DFT results

When V_In–H complex near the a-HfO2/a-In2O3 interface (at a depth of 0.8 Å in amorphous In2O3 from interface 1) is calculated with HSE06 hybrid DFT (remark: one site in one model; includes a wider rearrangement of the stack; not checked against measurements), the EB, positive when bound, relative to interstitial H 4.9 Å deep in amorphous In2O3, EF = E_VBM of amorphous In2O3 is -0.38 eV and the H binding energy relative to interstitial H 4.9 Å into a-In2O3, positive if bound, EF at midgap of a-In2O3 is -0.19 eV.